## CsMnCl₃ (space group R-3m)
hybrid DFT (HSE06) results
calculated band gap: 5.4 eV

## K₃Sm₂AcSe₆ (space group C2/m)
r2SCAN+rVV10 results
remark: 4f levels left out
calculated band gap: 2.4 eV

## C₂₆H₃₈Ge₂N₄ (space group P-1)
hybrid DFT (HSE06) results
calculated band gap: 3.1 eV

## SrZn(SO₄)₂ (space group R-3)
hybrid DFT (HSE06) results
calculated band gap: 7.4 eV

## K2MnZr3S8 (space group R3m)
hybrid DFT (HSE06) results
calculated band gap: 1.6 eV

## Mg₂MnI₆ (space group P-31m)
hybrid DFT (HSE06) results
calculated band gap: 3.9 eV

## Ba₂Pd₃SnSb₄ (space group P-4m2)
hybrid DFT (HSE06) results
calculated band gap: 0.0 eV

## Cs₂GeSe₃ (space group C2/m)
hybrid DFT (HSE06) results
calculated band gap: 2.7 eV

## In2Sn3Br8 (space group C2/m)
hybrid DFT (HSE06) results
calculated band gap: 2.2 eV

## Sc3Ag2 (space group P4/mmm)
DFT (r2SCAN) results
calculated band gap: 0.0 eV

## Cs₃CaCd₂F₉ (space group P-3m1)
hybrid DFT (HSE06) results
calculated band gap: 6.6 eV

## BaCaMgSbAs (space group Cmc2₁)
GW (G0W0 from r2SCAN) results
calculated band gap: 1.5 eV

## WO₃ (space group P2₁/c)
hybrid DFT (HSE06) results
calculated band gap: 3.1 eV
observed: WO3 (phase not stated): band gap 2.7 eV (indirect, approximate)

## GdCu₂O₄ (space group C2/c)
hybrid DFT (HSE06) results
calculated band gap: 1.8 eV

## K3MnCrO8 (space group R3m)
DFT (r2SCAN) results
calculated band gap: 1.1 eV

## SrSbAs (space group Cmm2)
hybrid DFT (HSE06) results
calculated band gap: 0.0 eV

## CsSnSeS₂ (space group P-1)
hybrid DFT (HSE06) results
calculated band gap: 2.4 eV

## PbSe₂ (space group Pa-3)
hybrid DFT (HSE06) results
calculated band gap: 0.9 eV

## MgSnGe₂O₆ (space group C2/c)
hybrid DFT (HSE06) results
calculated band gap: 3.0 eV

## LiEuBi (space group Pnma)
r2SCAN+rVV10 results
calculated band gap: 0.0 eV

## C12H24Al2F12N24Zn3 (space group R-3)
hybrid DFT (HSE06) results
calculated band gap: 5.6 eV

## GaSnBr₃ (space group R3c)
hybrid DFT (HSE06) results
calculated band gap: 3.5 eV

## C₁₁H₁₁N₃S₂ (space group P-1)
hybrid DFT (HSE06) results
calculated band gap: 3.7 eV

## Ta₃Te₂Se₄ (space group P3m1)
hybrid DFT (HSE06) results
calculated band gap: 0.0 eV

## LiBaNiF₆ (space group Cc)
hybrid DFT (HSE06) results
calculated band gap: 3.2 eV

## Cu₁₄GeSi (space group Amm2)
DFT (r2SCAN) results
calculated band gap: 0.0 eV

## C₁₄H₁₅Cl₂N₃Zn (space group P-1)
hybrid DFT (HSE06) results
calculated band gap: 2.0 eV

## TaI₄ (space group C2/m)
r2SCAN+rVV10 results
calculated band gap: 0.7 eV

## KCu₂InCl₈ (space group P-1)
hybrid DFT (HSE06) results
calculated band gap: 2.9 eV

## Ni2Rh3Ir2 (space group P-1)
DFT (r2SCAN) results
calculated band gap: 0.0 eV

## MnFe₃O₅ (space group Cmcm)
hybrid DFT (HSE06) results
calculated band gap: 1.7 eV

## Cs₃KCa₂F₉ (space group P-3m1)
hybrid DFT (HSE06) results
calculated band gap: 0.0 eV